First-principles data

At the PBEsol+DMFT at 600 K with a fixed double counting level, CoGaNb₄Te₄ in Ibam, no. 72 (double counting: fixed, bands: pbesol, kelvin: 600) shows a magnetic-ion PDOS normalized to the total DOS at the poorer DMFT gap edge (0 when the gap is absent or determined by a wide band) of 0.00 %.
According to r2SCAN, BaMgSn₂Se₆ in Pnma, no. 62 (treated as non-magnetic) has a mean atomic volume of 27.6 Å^3/atom.
At the r2SCAN+rVV10 level, Ag₅SbPON in P1, no. 1 shows a ΔEf of -0.40 eV atom⁻¹.
At the r2SCAN level, Na₄MoSe₅ in P1̄, no. 2 shows a ΔEf of -0.89 eV atom⁻¹.
According to r2SCAN+rVV10, the (101̄) Y₂Rh₃AuHg₂ surface in Pm, no. 6 has a specific surface energy of 1.48 J m⁻².
At the r2SCAN level, TaFeB in P6̄2m, no. 189 shows a density of 12.49 g/cm³, an energy relative to competing phases of 32 meV/atom, an atomisation energy per atom of 6.84 eV atom⁻¹ and a total density of states (TDOS) at EF of 0.39 per eV per atom.
According to r2SCAN+DMFT at 600 K, Li₃MnN₂ in Ibam, no. 72 (double counting: following, bands: r2scan, kelvin: 600) has a magnetic-ion PDOS normalized to the total DOS at the poorer DMFT gap edge (0 when the gap is absent or determined by a wide band) of 0.00 %.
At the r2SCAN level, AlTiN in P3m1, no. 156 shows a mean atomic volume of 12.3 Å^3/atom.
At the r2SCAN level, Ba(O2)3 in C2/c shows a mean atomic volume of 16.3 Å^3/atom.
At the r2SCAN level, Ca3LaGaSb4 in R3c shows a ΔEf of -1.09 eV atom⁻¹.
At the r2SCAN level, SrFe₂OS₂ in Pmmn, no. 59 shows a ΔEf of -1.50 eV atom⁻¹.
According to r2SCAN, Fe₂MoO₆ in Pbcn, no. 60 has a density of 5.29 g/cm³, an energy relative to competing phases of 5 meV/atom and an atomisation energy per atom of 5.41 eV atom⁻¹.
According to r2SCAN, LiTiVC₁₄S₄ in P1, no. 1 (remark: the magnetic order is undecided) has a net spin moment of 0.00 μB per atom.
According to r2SCAN+rVV10, Cu₂Mo₂S₅ in P3̄m1, no. 164 has a mean atomic volume of 16.0 Å^3/atom.
According to r2SCAN+U, Ca₂TiF₆ in P3̄1m, no. 162 (remark: the magnetic order is undecided) has a largest local moment of 1.45 μB, a net magnetization of 0.18 T and an E(lowest non-FM order) − E(FM) of 0.0 meV per magnetic atom.
At the r2SCAN level, Cu₂NbO₃ in P2/c, no. 13 (remark: the magnetic order is undecided) shows a largest local moment of 0.62 μB, a net magnetization of 0.04 T, an absolute spin polarisation at the Fermi level of 49 % and an E(lowest non-FM order) − E(FM) of 0.0 meV per magnetic atom.